At the r2SCAN level, Sn_Bi in hexagonal potassium bismuthide (P63/mmc) (1/6 substitution) shows a calculated gap between filled and empty levels of 0.000 eV.